Calculated properties

At the DFT (r2SCAN) level, a neutral Ga vacancy defect in trigonal MgPd<sub>3</sub>Ga<sub>2</sub> in P-3m1 shows a change of the net moment by a vacancy of 0.00 μB.
According to DFT (r2SCAN), a neutral S vacancy defect in rhombohedral Er<sub>2</sub>GeS in R-3m (remark: 4f moments left out) has a change of the net moment by a vacancy of 0.00 μB.
At the DFT (r2SCAN) level, a neutral Zn vacancy in ZnAs in Pbca shows a change of the net moment by a vacancy of 0.00 μB.
According to r2SCAN+U, a neutral Ti vacancy defect in monoclinic KFeTi<sub>3</sub>O<sub>8</sub> in Cm has a change of the net moment by a vacancy of 0.00 μB.